DFT results

Li1 S4 Ti2 (space group Fd3̄m), neutral Ti-on-Li antisite (Ti(Li)), simulation box of 28 atoms by DFT-PBEsol (remark: doubtful) → density of states within about 0.4 eV of the Fermi level 0.694 states/eV per atom
Hf3SnC4 (space group P-43m) by PET-OMat-S (machine-learned potential) → volume 16.2 Å³/atom
β-Ga₂O₃ (space group C2/m), (100) surface plane, 6.0 Å thick film by HSE06@PBE → theoretical band gap 3.99 eV [lab value: bulk Ga2O3 (β, C2/m): optical gap 4.7 eV (single crystal, (100) face, UV transmission)]
As1 Ga2 In3 P4 (space group Cm), neutral As-on-P antisite (As(P)) (site 4 of 4), vs. pure elements, 30 atoms/cell by MACE-MPA-0 (machine-learned potential) → formation energy -0.12 eV
ordered W₀.₅Mo₀.₅N (space group P6₃/mmc), (112̄0) surface plane, 7.2 Å thick film by DFT-PBE → mean distance to the nearest neighbour 2.108 Å, distance between the film's outermost nuclei 5.592 Å, shortest distance between two atoms 2.043 Å
Al5 Ni1 Pt2 Ru2 (space group P4mm), (110) surface plane, 4.4 Å thick film by DFT-PBEsol → work function 4.73 eV
ordered Hf₀.₅Ti₀.₅S₂ (space group Cmmm), (010) surface plane, 16.8 Å thick film by DFT (r2SCAN) → mean distance to the nearest neighbour 2.379 Å, distance between the film's outermost nuclei 16.39 Å, shortest distance between two atoms 2.295 Å
O8 Pt1 Ru3 (space group Cmmm), substitutional N on the O site (N(O)) (site 2 of 3), 12.5% N doping by TPSS (remark: doubtful: the average over energy may be far from the value at the Fermi level itself, and can even change the other way) → density of states within about 0.4 eV of the Fermi level 0.527 states/eV per atom
In2AlSb3 (space group I-4m2), (100) surface, 9.1 Å film by HSE06@PBE → electron affinity 3.65 eV
As2 Nb1 P4 Ta5 (space group Cm) by DFT (r2SCAN) (remark: doubtful: it includes the strain energy of another functional's geometry) → energy of mixing from Nb3AsP2 and Ta3AsP2 in the Cm structure 1.818 meV/atom
bct C (space group I4/mmm), (101) surface plane, d_slab = 6.5 Å, hydrogen termination by r²SCAN+D4 → electron affinity 0.56 eV
S3 Se4 Sn4 Te1 (space group P3m1), two-dimensional crystal, 1L by CHGNet 0.3.0+D3(BJ) (machine-learned potential) → cleavage energy 0.41 J/m2
ordered In₀.₅Ga₀.₅S (space group Pmn2₁) by r²SCAN+D3(BJ) (remark: doubtful: it includes the strain energy of another functional's geometry) → formation energy -0.74 eV/atom
LaYTa2O8 (space group P2) by DFT-PBEsol → energy of mixing from YTaO4 and LaTaO4 in the P2/c structure 12.31 meV/atom, hole mass (harmonic mean over directions) 2.086 m_e
Cr3 Ga1 (space group Pm3̄n) by PW91 → density of states within about 0.4 eV of the Fermi level 0.652 states/eV per atom
Cl6 K2 W1 (space group Fm3̄m), (111) surface plane, 17.3 Å thick film by DFT-PBE → density of states within about 0.2 eV of the Fermi level 1.287 states/eV per atom